DFT results

- CaCu₄As₃ (P4/mmm): Meep, on r2SCAN wire-grid extinction ratio at 365 nm 28.0 dB, wire-grid transmittance at 365 nm 65 %
- TcAl₃ (Immm), gap: HSE06, wavelength: 365, period: 100, width: 30, height: 200: Meep, on r2SCAN+rVV10 (remark: a lower bound) wire-grid extinction ratio at 365 nm 67.1 dB
- Hf3Ti2Al3 (R-3m): Meep, on r2SCAN wire-grid extinction ratio at 365 nm 29.9 dB, wire-grid transmittance at 365 nm 66 %
- UGeTe₄ (Cmc2₁): Meep, on r2SCAN with the gap of HSE06 wire-grid extinction ratio at 365 nm 25.1 dB, wire-grid transmittance at 365 nm 67 %
- Cu₂WO₅ (C2/m): Meep, on r2SCAN+U with the gap of HSE06 wire-grid extinction ratio at 365 nm 0.6 dB, wire-grid transmittance at 365 nm 95 %
- Nd6TmS8 (Fm-3m): Meep, on r2SCAN wire-grid extinction ratio at 365 nm 1.8 dB, wire-grid transmittance at 365 nm 91 %
- Pd5GeSb (P4/mmm): Meep, on r2SCAN wire-grid extinction ratio at 365 nm 22.2 dB, wire-grid transmittance at 365 nm 65 %
- Mn₂Pd₉Sb (P4/mmm): Meep, on r2SCAN wire-grid extinction ratio at 365 nm 26.2 dB, wire-grid transmittance at 365 nm 67 %
- Zr₂CuSb₃ (P4̄m2), gap: HSE06, wavelength: 365, period: 100, width: 30, height: 150: an index that was given by hand (remark: with an index that was given by hand) wire-grid extinction ratio at 365 nm 34.9 dB, wire-grid transmittance at 365 nm 68 %, film's refractive index n at 365 nm 2.61, film's extinction coefficient k at 365 nm 3.44
- YIr₂P (I4₁/amd), gap: HSE06, wavelength: 365, period: 100, width: 30, height: 150: an index that was given by hand (remark: with an index that was given by hand) wire-grid extinction ratio at 365 nm 33.1 dB, wire-grid transmittance at 365 nm 65 %, film's refractive index n at 365 nm 2.83, film's extinction coefficient k at 365 nm 2.65
- NaCd₄As₃ (R3̄m), gap: HSE06, wavelength: 365, period: 100, width: 30, height: 150: an index that was given by hand (remark: with an index that was given by hand) wire-grid extinction ratio at 365 nm 26.1 dB, wire-grid transmittance at 365 nm 66 %, film's refractive index n at 365 nm 2.68, film's extinction coefficient k at 365 nm 2.05
- Pd₄Au₃ (R3̄m): Meep, on r2SCAN wire-grid extinction ratio at 365 nm 20.8 dB, wire-grid transmittance at 365 nm 65 %